## K2Te in Fm-3m
PBE results
remark: without LO-TO splitting
ω_max(Γ): 106 cm-1

## CoNiAl2 in #123
r2SCAN results
remark: without LO-TO splitting
ω_max(Γ): 395 cm-1

## titanium nitride fluoride in #216, fixed HfNF cell
PBEsol results
remark: without LO-TO splitting
ω_max(Γ): 422 cm-1

## InGaSe2, free-standing 2D crystal
PET-OMat-S (machine-learned potential) results
remark: without LO-TO splitting
ω_max(Γ): 253 cm-1